amorphous gallium zinc oxide with an atomic Ga:Zn ratio of 2:1, O atom (bonded to 1 Ga and 2 Zn; 3.95 Å from the defect) at interstitial H (charge +1; as a hydroxyl; nearest metals Ga at 2.3 Å, Zn at 2.6 Å, Zn at 2.6 Å, Ga at 3.1 Å and Zn at 3.1 Å) / HSE06 on r²SCAN geometries (remark: such values missed their lab check; a learned potential made the glass) / oxygen-17 quadrupolar coupling C_Q 6.29 MHz
amorphous gallium zinc oxide with an atomic Ga:Zn ratio of 5:1, O atom (bonded to 3 Ga; 3.90 Å from the defect) at interstitial H (charge +1; as a hydroxyl; nearest metals Ga at 2.4 Å, Ga at 2.5 Å, Ga at 2.5 Å, Zn at 3.0 Å and Ga at 3.1 Å) / LAK on r²SCAN geometries (remark: such values missed their lab check; a learned potential made the glass) / oxygen-17 quadrupolar coupling C_Q 5.88 MHz
amorphous In-Ga-Zn oxide (In:Ga:Zn = 2:3:1), O atom (bonded to 3 Ga; 2.53 Å from the defect) at an O vacancy (charge +2; the missing O was bonded to 2 In, 1 Ga and 1 Zn; nearest metals In at 2.1 Å, Ga at 2.2 Å, In at 2.3 Å, Zn at 2.6 Å and In at 3.2 Å) / r²SCAN (remark: such values missed their lab check; a learned potential made the glass) / oxygen-17 quadrupolar coupling C_Q 4.59 MHz / quadrupole asymmetry parameter η 0.34
amorphous mixed oxide of indium, gallium and zinc in the atomic proportions 1:4:1, O atom (bonded to 2 In and 1 Ga; 3.32 Å from the defect) at interstitial H (charge -1; as a hydroxyl; nearest metals Ga at 2.4 Å, Ga at 2.6 Å, Zn at 2.7 Å, Ga at 2.8 Å and In at 3.0 Å) / LAK on r²SCAN geometries (remark: such values missed their lab check; a learned potential made the glass; it may ionize in a larger cell; metals trap two of the electrons, and in HSE06 such forms are almost never as stable as charge +1) / oxygen-17 quadrupolar coupling C_Q 4.88 MHz
amorphous-phase InGaZnO4, O atom (bonded to 1 In, 1 Ga and 2 Zn; 3.50 Å from the defect) at an O vacancy with one H 4.0 Å away (charge -1; as H on metal; the missing O was bonded to 1 In, 1 Ga and 1 Zn; the metals nearest to the vacant site are Ga at 1.4 Å, In at 1.7 Å, Zn at 2.2 Å, Zn at 3.3 Å and In at 3.5 Å) / LAK on r²SCAN geometries (remark: such values missed their lab check; a learned potential made the glass; metals trap two of the electrons, and in HSE06 such forms are almost never as stable as charge +1) / oxygen-17 quadrupolar coupling C_Q 2.32 MHz
amorphous Ga-Zn oxide (Ga:Zn = 1:1), O atom (bonded to 1 Ga and 3 Zn; to 1 Ga and 2 Zn without the defect; 3.77 Å from the defect) at an O vacancy (charge +2; the missing O was bonded to 2 Ga and 1 Zn; nearest metals Ga at 3.0 Å, Zn at 3.0 Å, Ga at 3.0 Å, Ga at 3.0 Å and Ga at 3.7 Å) / LAK on r²SCAN geometries (remark: such values missed their lab check; a learned potential made the glass; includes a lasting rearrangement of the glass) / oxygen-17 quadrupolar coupling C_Q -3.38 MHz
amorphous In-Ga oxide (In:Ga = 1:1), O atom (bonded to 2 In and 1 Ga at 1.89 to 2.19 Å), defect-free, quenched sample 7 / HSE06 on r²SCAN geometries (remark: such values missed their lab check; a learned potential made the glass) / oxygen-17 quadrupolar coupling C_Q 4.66 MHz
amorphous indium gallium oxide with an atomic In:Ga ratio of 1:2, O atom (bonded to 2 In and 1 Ga; 3.46 Å from the defect) at interstitial H (charge +1; as a hydroxyl; nearest metals Ga at 2.3 Å, Ga at 2.7 Å, In at 2.7 Å, Ga at 2.8 Å and Ga at 2.9 Å) / HSE06 on r²SCAN geometries (remark: such values missed their lab check; a learned potential made the glass; includes a lasting rearrangement of the glass) / oxygen-17 quadrupolar coupling C_Q 6.58 MHz
amorphous Ga2O3, O atom (bonded to 3 Ga; 2.89 Å from the defect) at an O vacancy holding one H (charge -1; as H on metal; the missing O was bonded to 3 Ga; nearest metals Ga at 1.9 Å, Ga at 1.9 Å, Ga at 2.0 Å, Ga at 2.6 Å and Ga at 3.2 Å) / HSE06 on r²SCAN geometries (remark: such values missed their lab check; a learned potential made the glass; metals trap two of the electrons) / oxygen-17 quadrupolar coupling C_Q 4.76 MHz
amorphous-phase In2O3, O atom (bonded to 4 In; 3.38 Å from the defect) at interstitial H (charge +1; as a hydroxyl; nearest metals In at 2.7 Å, In at 2.7 Å, In at 2.7 Å, In at 3.2 Å and In at 3.8 Å) / HSE06 on r²SCAN geometries (remark: such values missed their lab check; a learned potential made the glass; the structure isn't a minimum in HSE06) / oxygen-17 quadrupolar coupling C_Q -1.86 MHz
amorphous Ga-Zn oxide (Ga:Zn = 1:5), O atom (bonded to 3 Zn; 2.77 Å from the defect) at interstitial H (charge +1; as a hydroxyl; nearest metals Ga at 2.5 Å, Zn at 2.6 Å, Zn at 2.9 Å, Zn at 2.9 Å and Zn at 3.0 Å) / LAK on r²SCAN geometries (remark: such values missed their lab check; a learned potential made the glass) / oxygen-17 quadrupolar coupling C_Q 4.33 MHz
amorphous mixed oxide of indium, gallium and zinc in the atomic proportions 1:3:2, O atom (bonded to 3 Ga; 2.09 Å from the defect) at an O vacancy with one H 3.9 Å away (charge -1; as H on metal; the missing O was bonded to 1 Ga and 3 Zn; the metals nearest to the vacant site are Ga at 1.6 Å, Zn at 1.6 Å, Ga at 2.0 Å, Ga at 3.2 Å and Ga at 3.3 Å) / r²SCAN (remark: such values missed their lab check; a learned potential made the glass; it may ionize in a larger cell; metals trap two of the electrons, and in HSE06 such forms are almost never as stable as charge +1) / oxygen-17 quadrupolar coupling C_Q 5.07 MHz / quadrupole asymmetry parameter η 0.73
amorphous indium zinc oxide with an atomic In:Zn ratio of 1:2, O atom (bonded to 1 In and 4 Zn; 3.00 Å from the defect) at interstitial H (charge -1; as H on metal; nearest metals Zn at 1.9 Å, In at 1.9 Å, Zn at 1.9 Å, Zn at 3.2 Å and Zn at 3.2 Å) / HSE06 on r²SCAN geometries (remark: such values missed their lab check; a learned potential made the glass; usually not the lowest form at this charge; includes a lasting rearrangement of the glass) / oxygen-17 quadrupolar coupling C_Q -1.73 MHz
amorphous gallium zinc oxide with an atomic Ga:Zn ratio of 1:2, O atom (bonded to 1 Ga and 2 Zn; 3.23 Å from the defect) at interstitial H (charge +1; as a hydroxyl; nearest metals Zn at 2.5 Å, Ga at 2.5 Å, Zn at 2.6 Å, Zn at 2.9 Å and Zn at 3.1 Å) / LAK on r²SCAN geometries (remark: such values missed their lab check; a learned potential made the glass) / oxygen-17 quadrupolar coupling C_Q 3.05 MHz
amorphous indium gallium oxide with an atomic In:Ga ratio of 2:1, O atom (bonded to 1 In and 2 Ga; 3.47 Å from the defect) at an O vacancy (charge +2; the missing O was bonded to 2 In and 2 Ga; nearest metals In at 1.8 Å, Ga at 2.1 Å, In at 2.2 Å, Ga at 2.6 Å and Ga at 3.4 Å) / LAK on r²SCAN geometries (remark: such values missed their lab check; a learned potential made the glass; includes a lasting rearrangement of the glass) / oxygen-17 quadrupolar coupling C_Q -3.65 MHz
amorphous In-Ga-Zn oxide (In:Ga:Zn = 3:2:1), O atom (bonded to 2 In and 2 Ga; 3.59 Å from the defect) at interstitial H (charge +1; as a hydroxyl; nearest metals Ga at 2.5 Å, In at 2.7 Å, Zn at 2.8 Å, Ga at 3.1 Å and In at 3.1 Å) / LAK on r²SCAN geometries (remark: such values missed their lab check; a learned potential made the glass; includes a lasting rearrangement of the glass) / oxygen-17 quadrupolar coupling C_Q 3.30 MHz